Computed values

| crystal | theory | remark | ΔE$_{ads}$ relative to the free atom, after incorporation into or rearrangement of the surface [eV] |
|---|---|---|---|
| single Au atom adsorbed on Si(111) with a monolayer of F (one atop each top-layer Si atom) | r2SCAN+rVV10 | this method missed its lab check on metal adatoms; an idealized termination; one such structure, met by chance | -1.396 |